First-principles data

C (space group Fd-3m), Be on C's site next to a vacancy of C, charge +1, spin 1/2, about Cs symmetry, nucleus: C with 4 C at 1.53 to 1.56 Å, 5.97 Å from the atom with the most spin, mean of 2 alike
functional: r²SCAN on HSE06 geometries
remark: may not be the lowest state of this charge; in a test radical the isotropic part was over 25% off the all-electron value
isotropic ¹³C hyperfine coupling constant: 15.5 MHz
dipolar part of the ¹³C hyperfine interaction, (A∥ − A_iso)/2: 2.58 MHz